Calculated properties

RPBE predicts that monoclinic HfTiVN3 [C2/c, monoclinic] (remark: doubtful: it includes the strain energy of another functional's geometry) has an energy difference ΔE with respect to the Imm2 ordered configuration of 4.235 meV per atom.
revPBE predicts that HfNb3N4 [C2/m] (remark: doubtful: it includes the strain energy of another functional's geometry) has an energy difference ΔE with respect to the Imm2 ordered configuration of -3.313 meV per atom.
DFT (r2SCAN) predicts that orthorhombic GaScAl2O6 [Pmma, orthorhombic] (Pmma order with 67% unlike pairs) has an energy difference ΔE with respect to the Imm2 ordered configuration of 14.77 meV per atom.
MACE-MPA-0 (machine-learned potential) gives monoclinic In2AlAs3 [Cc, monoclinic] an energy difference ΔE with respect to the Imm2 ordered configuration of -1.708 meV per atom.
PBE0 gives monoclinic In2GaP3 [Cm, monoclinic] (Cm order) (remark: doubtful: it includes the strain energy of another functional's geometry) an energy difference ΔE with respect to the Imm2 ordered configuration of 7.946 meV per atom.
DFT (PBE) predicts that monoclinic Ga2AlN3 [Cm, monoclinic] has an energy difference ΔE with respect to the Imm2 ordered configuration of 2.084 meV per atom.
PET-MAD-S 1.6 (machine-learned potential) gives monoclinic B3As2Sb [Cc, monoclinic] an energy difference ΔE with respect to the Imm2 ordered configuration of -1.114 meV per atom.
AM05 predicts that TiWAl2Co2 [P-4m2] (remark: doubtful: it includes the strain energy of another functional's geometry) has an energy difference ΔE with respect to the Imm2 ordered configuration of 71.45 meV per atom.